A dilute Ca dopant in Mn₆ScSn₆ in P6/mmm was studied in r²SCAN (remark: it replaces Sc; with a chemical potential of -1.42 eV for the replaced atom), where its enthalpy of dissolution of the solute from its elemental form equals -1.42 eV.